Computed values

The (110) surface of Ta2Nb2CrN5 (I4mm) (6.5 Å film) was studied in HSE (remark: not the ground state), where its largest spin moment on one atom equals 3.134 μB.
Within HSE, the (10-10) surface of BaV2CoO8 (P-3) (13.4 Å film) is found to have a largest spin moment on one atom of 1.024 μB.
Within r2SCAN+D3(BJ), VO3 (C2/m) is found to have a largest spin moment on one atom of 0.653 μB.
The (010) surface of BaSrCrO4 (P2_1/m) (8.7 Å film) was studied in GGA-PBEsol, where its largest spin moment on one atom equals 1.470 μB.